compound & case & method & perpendicular kinetic energy E$_⊥$ of Ge at 14.36 fs [eV] & perpendicular kinetic energy E$_⊥$ of Ge at 32.57 fs [eV] & perpendicular kinetic energy E$_⊥$ of Ge at 52.31 fs [eV] & perpendicular kinetic energy E$_⊥$ of Ge at 81.89 fs [eV] & perpendicular kinetic energy E$_⊥$ of Ge at 118.94 fs [eV] & perpendicular kinetic energy E$_⊥$ of Ge at 172.85 fs [eV] \\
\hline
clean Ge(100)-p(2×2) with buckled dimers & recoil ejection of Ge from the surface, kick 25° from the outward normal at a random open azimuth to the Ge atom, which has 3 Ge-Ge bonds to the surface and is outermost, 1.28 nm² cell at 0 K, one trajectory after a recoil of 6.147 eV & r2SCAN molecular dynamics & 4.36 & 2.76 & 1.59 & 0.85 & 0.44 & 0.22 \\